## trirutile-type MgBi2O6 (001) surface, 9.8-Å-thick slab
PBEsol+D3(BJ) results
surface energy: 2.02 J/m2

## TiSnS2Se2 (P3m1, No. 156), P_Se center (site 3 of 4), sublattice concentration 1/16
rVV10 results
remark: doubtful: the moment doesn't fit the electron count, so bands are partly filled on this k-mesh
net spin moment of the cell: 0.778 μB
largest spin moment on one atom: 0.134 μB

## BaPdZnSb2 (110) surface (P4/nmm, No. 129), 9.5-Å-thick slab
DFT-PBEsol results
mean distance to the nearest neighbour: 2.818 Å
distance between the film's outermost nuclei: 7.349 Å
shortest distance between two atoms: 2.594 Å

## Ta2Ru3Co3 (P-4m2, No. 115), Pt_Co center (next to 4 Co, 4 Ru and 4 Ta), sublattice concentration 1/12
DFT-PBEsol results
density of states within about 0.4 eV of the Fermi level: 1.058 states/eV per atom

## Hf3Te2 (I4/mmm, No. 139), Cd_Hf center (10-fold site), sublattice concentration 1/15
r2SCAN+rVV10 results
lattice constant a: 3.679 Å
lattice constant c: 18.24 Å
mean distance from the doped site to its 10 nearest neighbours: 3.082 Å
change in volume per atom: -0.484 %

## TaPd12Sn3 (P4/mmm, No. 123), Ga_Sn center (site 2 of 2), sublattice concentration 1/6
DFT-PBEsol results
density of states within about 0.4 eV of the Fermi level: 0.237 states/eV per atom

## SrGaP (110) surface (Pnma, No. 62), 7.7-Å-thick slab
DFT-PBEsol results
surface energy: 0.83 J/m2

## Hf5NiSb3 (P63/mcm, No. 193)
DFT (r2SCAN) results
lattice constant a: 8.531 Å
lattice constant c: 5.699 Å
experimental value: a = 8.469, c = 5.715 Å (Hf5Sn3Cu type)

## TiCoNi2Si2 (001) surface (P21/m, No. 11), 13.9-Å-thick slab
HISS results
calculated band gap: 0.00 eV

## L12 Pd3Sn (Pm-3m), Ta substituting for Pd, 1 in 24
hybrid DFT (HSE06) results
remark: doubtful: it includes the strain energy of another functional's geometry
substitution energy: 1.44 eV

## CuAu5Sn4 (I4, No. 79)
DFT (r2SCAN) results
density of states within about 0.2 eV of the Fermi level: 0.404 states/eV per atom

## double perovskite Sr2AlTaO6, Ca_Sr center, sublattice concentration 1/8
GW (G₀W₀@r2SCAN) results
calculated widest gap near the Fermi level: 5.684 eV
calculated gap between filled and empty levels: 5.684 eV

## In4GaAs2Sb3 (Imm2), (100) surface, 6.7 Å film
DFT (r2SCAN) results
mean distance to the nearest neighbour: 2.671 Å
distance between the film's outermost nuclei: 5.191 Å
shortest distance between two atoms: 2.451 Å

## ordered Zn0.75Cd0.25S (Pm, No. 6)
SevenNet-l3i5 (machine-learned potential) results
formation energy: -0.76 eV/atom

## Ba3Sr2Pd (Immm, No. 71)
DFT (r2SCAN) results
lattice constant a: 4.494 Å
lattice constant b: 6.343 Å
lattice constant c: 22.50 Å

## Sc3Ru2Ni (P4/mmm, No. 123)
SevenNet-0 (machine-learned potential) results
formation energy: -0.60 eV/atom